compound; symmetry; case; functional; remark; result
Li1 N2 Nb1; R3̄m; -; r²SCAN; -; formation energy per atom -1.1 eV atom⁻¹
Ca3Au3In; Pnma; -; GGA-PBEsol; -; "shear modulus 22 GPa; E 58 GPa"
Dy1 Li3 Pd8 Sn4; Pm3̄m; -; r²SCAN; 4f moments left out; net magnetization 0.0 Bohr magnetons per atom
cesium aluminate; Fd3̄m; -; DD-RSH-CAM with spin-orbit coupling; -; calculated smallest vertical gap relative to the band gap Eg, both from DD-RSH-CAM 0.00 eV
(101̄0) hexagonal tantalum disilicide surface; -; -; r²SCAN; -; γ_surf 2.4 J/m2
Ga2 O6 Sr3; I4/mmm; -; the study of doping limits (r2SCAN, against HSE06's band edges); -; "n-type dopability limit below the conduction-band minimum (CBM) -0.08 eV; VBM-referenced Fermi energy at the hole-doping limit 0.84 eV"
Zr6ON; R-3; (2-1-13) surface; r²SCAN; -; γ_surf 1.8 J/m2
Mn1 Rh4; I4/m; neutral missing rhodium atom (V_{Rh}); r²SCAN; -; total magnetic moment change ΔM upon vacancy formation 0.12 μ_B
Ba17CdCr12S36; P1; (010) surface; r²SCAN; -; γ_surf 0.7 J/m2
As5 Ca2 Ni6; I4/mmm; -; r²SCAN; -; net magnetization 0.0 Bohr magnetons per atom
As2 Ge3 Se6; R3̄m; -; r2SCAN+rVV10; -; mean atomic volume 22 Å^3/atom
Sr3Ir; Cmcm; (010) surface; vdW-DF-cx; -; work function φ 2.9 eV